{"formula": "LaSc5Zn4 intermetallic", "sg": "P4/mmm", "case": "(101)-oriented surface, 6.5 Å film", "xc": "r2SCAN meta-GGA", "mean NN distance [Å]": 2.849, "separation of the film's two opposite outermost atomic planes [Å]": 5.665, "minimum nearest-neighbour distance [Å]": 2.733}